Computed values

With DFT-HSE06, we obtain for Si-site Re in 4H-carborundum (on the hexagonal site of Si, net spin 1 μB at charge 0 and 0 μB at charge -1) (remark: such energies were too low in their lab check) a vertical emission energy if radiative (electron capture at charge 0) of 0.27 eV, a vertical photoionization energy (electron release from charge -1) of 0.74 eV, a vertical emission energy if radiative (hole capture at charge -1) of 2.41 eV and a vertical photoionization energy (hole release from charge 0) of 2.87 eV. With DFT-r2SCAN, we obtain for Hf-site Ta in monoclinic hafnium dioxide (P21/c) (net spin 0 μB at charge +1 and 1 μB at charge 0) (remark: the host also self-traps holes; such energies were too low in their lab check) a vertical emission energy if radiative (hole capture at charge 0) of 3.06 eV. With HISS, we obtain for interstitial Ir in α-Al2O3 (R-3c) (net spin 0 μB at charge +3 and 1 μB at charge +2, in a metastable form at charge +2) (remark: the same atoms are lower as another defect; such values missed their lab check) a vertical emission energy if radiative (electron capture at charge +3) of 2.19 eV, a vertical photoionization energy (electron release from charge +2) of 6.15 eV, a vertical emission energy if radiative (hole capture at charge +2) of 3.29 eV and a vertical photoionization energy (hole release from charge +3) of 7.25 eV. Calculations on Ga-site Ni in monoclinic gallia (on the Ga site with 6 O neighbours at a mean 2.00 Å, net spin 0 μB at charge +1 and 1 μB at charge 0) with HISS (remark: the host also self-traps holes; such values missed their lab check) yield a vertical emission energy if radiative (hole capture at charge 0) of 0.11 eV and a vertical photoionization energy (hole release from charge +1) of 2.40 eV. With HISS, we obtain for Zr-site Re in baddeleyite (zirconium oxide) (net spin 0 μB at charge -3 and 1 μB at charge -4, in a metastable form at charge -3) (remark: one charge is never the lowest (negative U); a lower electronic state was found; the host also self-traps holes; such values missed their lab check) a vertical emission energy if radiative (hole capture at charge -4) of 3.81 eV and a vertical photoionization energy (hole release from charge -3) of 5.89 eV. Calculations on As on Si's site in β-Si3N4 (P63/m) (net spin 1 μB at charge 0 and 0 μB at charge -1, in a metastable form at charge 0) with DFT-r2SCAN (remark: it has rearranged away from the named sites; one charge is never the lowest (negative U); such energies were too low in their lab check) yield a vertical emission energy if radiative (electron capture at charge 0) of 2.93 eV, a vertical photoionization energy (electron release from charge -1) of 4.58 eV, a vertical emission energy if radiative (hole capture at charge -1) of 0.41 eV and a vertical photoionization energy (hole release from charge 0) of 2.06 eV. With DFT-r2SCAN, we obtain for a substitutional Au dopant in Ge (germanium) (net spin 0 μB at charge +1 and 1 μB at charge 0) (remark: the spin is unsure; depends on the cell's size; such energies were too low in their lab check) a vertical emission energy if radiative (electron capture at charge +1) of 0.36 eV, a vertical photoionization energy (electron release from charge 0) of 0.42 eV and a vertical photoionization energy (hole release from charge +1) of 0.09 eV. With DD-r2SCAN, we obtain for Ga-site Ru in GaP (gallium monophosphide) (net spin 2 μB at charge -1 and 3 μB at charge -2) (remark: the spin is unsure; such values missed their lab check) a vertical emission energy if radiative (electron capture at charge -1) of 0.33 eV, a vertical photoionization energy (electron release from charge -2) of 0.67 eV, a vertical emission energy if radiative (hole capture at charge -2) of 1.69 eV and a vertical photoionization energy (hole release from charge -1) of 2.03 eV. With DD-r2SCAN, we obtain for N-site Si in AlN (aluminium nitride) (net spin 1 μB at charge 0 and 0 μB at charge -1) (remark: such values missed their lab check) a vertical emission energy if radiative (electron capture at charge 0) of 2.44 eV, a vertical photoionization energy (electron release from charge -1) of 3.89 eV, a vertical emission energy if radiative (hole capture at charge -1) of 2.76 eV and a vertical photoionization energy (hole release from charge 0) of 4.21 eV. Calculations on Ga-site Na in GaN (gallium mononitride) (net spin 3 μB at charge +1 and 2 μB at charge 0) with DD-r2SCAN (remark: the spin is unsure; such values missed their lab check) yield a vertical emission energy if radiative (electron capture at charge +1) of 2.43 eV, a vertical photoionization energy (electron release from charge 0) of 3.46 eV, a vertical emission energy if radiative (hole capture at charge 0) of 0.23 eV and a vertical photoionization energy (hole release from charge +1) of 1.26 eV. With DFT-r2SCAN, we obtain for the Pt-H pair (Pt_Si–H_i) in Si (elemental silicon) (net spin 1 μB at charge 0 and 0 μB at charge -1) (remark: the spin is unsure; such energies were too low in their lab check) a vertical emission energy if radiative (electron capture at charge 0) of 0.12 eV, a vertical photoionization energy (electron release from charge -1) of 0.35 eV, a vertical emission energy if radiative (hole capture at charge -1) of 0.42 eV and a vertical photoionization energy (hole release from charge 0) of 0.65 eV. With DD-r2SCAN, we obtain for interstitial H in α-quartz SiO2 (P3221) (net spin 1 μB at charge 0 and 0 μB at charge -1) (remark: one charge is never the lowest (negative U); such values missed their lab check) a vertical emission energy if radiative (electron capture at charge 0) of 1.24 eV, a vertical photoionization energy (electron release from charge -1) of 6.89 eV, a vertical emission energy if radiative (hole capture at charge -1) of 3.69 eV and a vertical photoionization energy (hole release from charge 0) of 9.34 eV. Calculations on Fe at an interstitial site in zinc-blende Si0.5Ge0.5 (an ordered alloy, net spin 3 μB at charge +1 and 2 μB at charge 0) with DD-r2SCAN (remark: such values missed their lab check) yield a vertical emission energy if radiative (electron capture at charge +1) of 0.53 eV, a vertical photoionization energy (electron release from charge 0) of 0.76 eV, a vertical emission energy if radiative (hole capture at charge 0) of 0.34 eV and a vertical photoionization energy (hole release from charge +1) of 0.57 eV. With DFT-HSE06, we obtain for Ga-site Pt in GaAs (gallium monoarsenide) (net spin 1 μB at charge 0 and 0 μB at charge -1) (remark: the spin is unsure; a lower electronic state was found; such energies were too low in their lab check) a vertical emission energy if radiative (electron capture at charge 0) of 0.50 eV, a vertical photoionization energy (electron release from charge -1) of 0.84 eV, a vertical emission energy if radiative (hole capture at charge -1) of 0.51 eV and a vertical photoionization energy (hole release from charge 0) of 0.85 eV. Calculations on a vacancy of Ga in InGaZnO4 (P2/m) (with its cations ordered, net spin 0 μB at charge -1 and 1 μB at charge -2, in a metastable form at charge -1) with DD-r2SCAN (remark: one charge is never the lowest (negative U); the same atoms are lower as another defect; a lower electronic state was found; such values missed their lab check) yield a vertical emission energy if radiative (electron capture at charge -1) of 3.05 eV and a vertical photoionization energy (hole release from charge -1) of 1.04 eV. With DFT-r2SCAN, we obtain for Co on Hf's site in HfZrO4 (Pc) (net spin 3 μB at charge -2 and 2 μB at charge -3) (remark: the host also self-traps holes; such energies were too low in their lab check) a vertical emission energy if radiative (hole capture at charge -3) of 2.98 eV.